Calculated properties

## wz-AlN:Zn,Zr with 8.33% Zn and 8.33% Zr as percentages of all cation sites, film orientation (0001), -1% biaxial strain, Al40Zn4Zr4N48 simulation cell, one quasi-random structure
GGA-PBEsol results
remark: not checked against measurements
longitudinal wave velocity along the c axis at constant electric displacement: 9.54 km/s

## wz-AlN:Mg,V with 25% Mg and 12.5% V as percentages of all cation sites, zero external stress, random alloy modelled by one Al30Mg12V6N48 SQS
LDA results
remark: the gap is narrow, which makes responses unsure
longitudinal wave velocity along the c axis at constant electric displacement: 8.91 km/s

## wz-AlN:Be,Zr with 12.5% Be and 12.5% Zr as percentages of all cation sites, zero external stress, random alloy modelled by one Al36Be6Zr6N48 SQS
r²SCAN results
remark: linear only in small strains
longitudinal wave velocity along the c axis at constant electric displacement: 8.88 km/s

## Ca-doped wurtzite ZnO with Ca on 41.7% of cation sites, zero external stress, random alloy modelled by one Zn28Ca20O48 SQS
LDA results
remark: not checked against measurements
longitudinal wave velocity along the c axis at constant electric displacement: 5.74 km/s

## wurtzite AlN doped with Ca on 6.25% of cation sites and charge-compensated by vacancies on 2.08% of the N sites, zero external stress, random alloy modelled by one Al45Ca3N47 SQS
r²SCAN+rVV10 results
longitudinal wave velocity along the c axis at constant electric displacement: 10.26 km/s

## wurtzite AlN with In on 25% of the cation sites, with the dopants filling whole columns along c, stress-free, Al36In12N48 cell
GGA-PBEsol results
longitudinal wave velocity along the c axis at constant electric displacement: 8.73 km/s

## wurtzite-structure Al0.67Sc0.33N with 12.5% cation-site occupancy by titanium and 4.17% charge-compensating metal-site vacancies, zero external stress, random alloy modelled by one Al24Sc16Ti6N48 SQS
HSE06 results
longitudinal wave velocity along the c axis at constant electric displacement: 7.82 km/s

## In-doped wurtzite Al0.75Sc0.25N with In on 16.7% of cation sites, zero external stress, random alloy modelled by one Al28Sc12In8N48 SQS
r²SCAN results
longitudinal wave velocity along the c axis at constant electric displacement: 8.22 km/s

## B-doped wurtzite AlN with B on 2.08% of cation sites, zero external stress, random alloy modelled by one Al47BN48 SQS
r²SCAN+rVV10 results
longitudinal wave velocity along the c axis at constant electric displacement: 11.24 km/s

## Gd-doped wurtzite Ga0.75Sc0.25N with Gd on 2.08% of cation sites, zero external stress, random alloy modelled by one Ga35Sc12GdN48 SQS
r²SCAN+rVV10 results
remark: not checked against measurements
longitudinal wave velocity along the c axis at constant electric displacement: 7.20 km/s

## wurtzite Al0.75Sc0.25N with Hf on 6.25% of the cation sites and compensating vacancies on 2.08% of the cation sites, stress-free, one quasi-random Al32Sc12Hf3N48 cell
HSE06 results
longitudinal wave velocity along the c axis at constant electric displacement: 8.31 km/s

## wurtzite Al0.75Sc0.25N doped with Mg on 6.25% of cation sites and charge-compensated by vacancies on 2.08% of the N sites, zero external stress, random alloy modelled by one Al33Sc12Mg3N47 SQS
LDA results
longitudinal wave velocity along the c axis at constant electric displacement: 8.80 km/s